compound  space group  method  result  experiment
Sr2Ir3ZnGe4  P-4m2  r2SCAN  states at the Fermi level per eV per atom of its element (Sr 4d) 0.51; states at the Fermi level per eV per atom of its element (Ir 5d) 0.77; states at the Fermi level per eV per atom of its element (Zn 3d) 0.019; states at the Fermi level per eV per atom of its element (Ge 4s) 0.040; states at the Fermi level per eV per atom of its element (Ge 4p) 0.48  -
Ti4AuAlN2  P-6m2  r2SCAN  mean interband ε2 from 800 to 2500 nm 45  -
SrMg8Ir4  I4/mmm  r2SCAN  states at the Fermi level per eV per atom of its element (Sr 4d) 0.64; states at the Fermi level per eV per atom of its element (Ir 5d) 0.90  -
CsMg4AsP2  P4/mmm  r2SCAN+rVV10  quadrupole coupling size (Mg) 11.3 MHz; highest NQR line (Mg) 3.37 MHz; field gradient Vzz (As) 1.51 ×10²¹ V/m²; field gradient's asymmetry (As) 0.00; quadrupole coupling size (As) 11.3 MHz; highest NQR line (As) 5.67 MHz  -
Pd3AgZn4  Pmmm  r2SCAN  states at the Fermi level per eV per atom of its element (Pd 4d) 0.18; states at the Fermi level per eV per atom of its element (Ag 4d) 0.043; states at the Fermi level per eV per atom of its element (Zn 3d) 0.007  -
CsGaTe2  C2/c  r2SCAN+rVV10  hydrostatic bulk modulus 21.3 GPa  -
Ca8Al2Bi  Immm  r2SCAN  plasma frequency 2.18 eV; rms Fermi velocity 3.40 ×10⁵ m/s; resistivity times mean free path 37.4 ×10⁻¹⁶ Ω m²; lowest plasma frequency 2.05 eV; highest plasma frequency 2.42 eV; resistivity times mean free path along best axis 31.7 ×10⁻¹⁶ Ω m²  -
CaLaMg2Au4  P4/mmm  r2SCAN  electrons per atom (filled shells, La 5d) 2.7; band centre from the Fermi level (filled shells, La 5d) -2.70 eV; electrons per atom (filled shells, La 4f) 0.2; band centre from the Fermi level (filled shells, La 4f) -2.62 eV; electrons per atom (filled shells, Au 5d) 9.7; band centre from the Fermi level (filled shells, Au 5d) -4.72 eV  -
Ba2BiAs2  Cmmm  r2SCAN+rVV10  states at the Fermi level per eV per atom of its element (Ba 5d) 0.18; states at the Fermi level per eV per atom of its element (Bi 6s) 0.012; states at the Fermi level per eV per atom of its element (Bi 6p) 0.53; states at the Fermi level per eV per atom of its element (As 4s) 0.060; states at the Fermi level per eV per atom of its element (As 4p) 0.33  -
VMoCrMn  F-43m  r2SCAN  volume 13.1 Å³ per atom  -
La2MgNi4Sn3  P-4m2  r2SCAN  permittivity at 633 nm (ε1) -2.2; permittivity at 633 nm (ε2) 13  -
PbCu2(SeO3)3  P-1  r2SCAN+U  mean Bader charge (Pb) 1.50 e; mean Bader charge (Cu) 1.26 e; mean Bader charge (Se) 2.06 e; mean Bader charge (O) -1.14 e  -
Y2FeGa  P4/mmm  r2SCAN  formation energy -0.22 eV per atom  -
CaAu7  Fm-3m  r2SCAN  field gradient Vzz (Ca) 0.00 ×10²¹ V/m²  -
NbAgGa2  P4/mmm  r2SCAN  permittivity at 633 nm (ε1) 7.2; permittivity at 633 nm (ε2) 15  -
NiAgAu  P4/nmm  r2SCAN  colour CIELAB (L*) 85; colour CIELAB (a*) 2; colour CIELAB (b*) 6; colour CIELAB (C*) 6  -
Cs3AsO3S  P21/m  r2SCAN+rVV10  calculated least direct gap 4.10 eV  -
MgNiMnF6  P-31c  HSE06  calculated band gap 5.44 eV  -
LaPdAuSn  P63mc  r2SCAN  permittivity at 633 nm (ε1) 0.31; permittivity at 633 nm (ε2) 12  -
C14H14CuIN2O2  Pc  r2SCAN+rVV10  hole mass (along b) 1.3 m_e; hole mass (along c) 11 m_e  -
FeAm3O6  Cmc21  r2SCAN+U shifted to the HSE06 gap  calculated onset above band gap 0.06 eV; onset of direct absorption at 10 per μm 2.32 eV; direct absorption at 589 nm 0.00 per μm; efficiency of an ideal solar cell 0.5 μm thick by direct absorption 17.9 %  -
SnS  R3m  r2SCAN+rVV10  electron density of states mass 1.1 m_e; effective density of conduction states at 300 K 2.7e+19 per cm³; distance to the next conduction band 1.15 eV; hole mass 0.17 m_e; hole density of states mass 0.99 m_e; effective density of valence states at 300 K 2.5e+19 per cm³  SnS (orthorhombic, Pnma): hole mass = 0.95 m_e (density-of-states)
Sc4AsP2S  P2/m  r2SCAN  electrons per atom (filled shells, Sc 3d) 1.8; band centre from the Fermi level (filled shells, Sc 3d) -3.32 eV; electrons per atom (filled shells, As 4s) 1.6; band centre from the Fermi level (filled shells, As 4s) -11.29 eV; electrons per atom (filled shells, As 4p) 4.1; band centre from the Fermi level (filled shells, As 4p) -3.10 eV  -
Fe3Ni12Ru  P4/mmm  r2SCAN  mean Bader basin volume (Fe) 10.2 Å³; mean Bader basin volume (Ni) 11.0 Å³; mean Bader basin volume (Ru) 14.1 Å³  -